Calculated properties

Task: estimate the DFT-HSE06 result for Li3Cu4NiO8 (C2/m).
Answer: sizes of the largest moments within atomic spheres (Cu) 1.01 μB, sizes of the largest moments within atomic spheres (Ni) 0.90 μB and sizes of the largest moments within atomic spheres (O) 0.20 μB

Q: What does DFT-HSE06 give for PrCrO4 (I4_1/amd) (remark: 4f moments left out)?
A: The sizes of the largest moments within atomic spheres (Cr) is 0.76 μB.

Q: What does DFT-HSE06 give for Cs2LiCdF6 (Fm-3m)?
A: The sizes of the largest moments within atomic spheres (Cd) is 0.18 μB and the sizes of the largest moments within atomic spheres (F) is 0.15 μB.

Q: What does DFT-HSE06 give for Mn2AsO6 (P4_2/mnm)?
A: The sizes of the largest moments within atomic spheres (Mn) is 3.37 μB.

Q: What does DFT-HSE06 give for BaAgBe2Cl8 (R-3)?
A: The sizes of the largest moments within atomic spheres (Ag) is 0.41 μB.

Task: estimate the DFT-HSE06 result for SrGaTeO6 (P-31c).
Answer: sizes of the largest moments within atomic spheres (O) 0.24 μB

Task: estimate the DFT-HSE06 result for Ba2ScO4 (I4/mmm).
Answer: sizes of the largest moments within atomic spheres (O) 0.38 μB

Task: estimate the DFT-HSE06 result for TlSrFe2Br8 (P1).
Answer: sizes of the largest moments within atomic spheres (Fe) 3.91 μB and sizes of the largest moments within atomic spheres (Br) 0.17 μB

Q: What does DFT-HSE06 give for KCo2MnCl8 (R-3)?
A: The sizes of the largest moments within atomic spheres (Mn) is 4.17 μB, the sizes of the largest moments within atomic spheres (Co) is 2.66 μB and the sizes of the largest moments within atomic spheres (Cl) is 0.13 μB.

Task: estimate the DFT-HSE06 result for Cs2Hg2NiBr8 (C2/m).
Answer: sizes of the largest moments within atomic spheres (Ni) 1.67 μB

Q: What does DFT-HSE06 give for Li3Fe2Cl8 (C2/m)?
A: The sizes of the largest moments within atomic spheres (Fe) is 4.09 μB and the sizes of the largest moments within atomic spheres (Cl) is 0.16 μB.

Task: estimate the DFT-HSE06 result for NaSrCdF6 (P312).
Answer: sizes of the largest moments within atomic spheres (Cd) 0.22 μB and sizes of the largest moments within atomic spheres (F) 0.14 μB